DFT results

MgZnSe2 in P-4m2, B on Se's site, an ordered alloy by r²SCAN+rVV10 (remark: this charge state isn't settled) → minimum B–Se interatomic distance in charge state +3 2.09 Å, off-center displacement of B (charge state +3) 2.38 Å